Simulation summary

Compound	Symmetry	Theory	F$_{vib}$ including zero-point energy at 50 K [meV per atom]	F$_{vib}$ including zero-point energy at 100 K [meV per atom]	F$_{vib}$ including zero-point energy at 200 K [meV per atom]	F$_{vib}$ including zero-point energy at 298 K [meV per atom]	F$_{vib}$ including zero-point energy at 600 K [meV per atom]	F$_{vib}$ including zero-point energy at 1000 K [meV per atom]
cadmium tetraphosphide	P2$_1$/c	r2SCAN meta-GGA	46	43	27	3	-112	-323
yttrium aluminum garnet (YAG)	-	r2SCAN meta-GGA	81	80	75	63	-5	-149
Cr	Pm-3n	r2SCAN meta-GGA	47	46	37	18	-80	-268
SnGaZnSb$_3$	Imm2	r²SCAN+rVV10	23	17	-8	-45	-201	-468